First-principles data

PET-OMat-S (machine-learned potential) run on Ag₂Ni₃Zn [P4/mmm] finished: volume = 13.4 Å^3/atom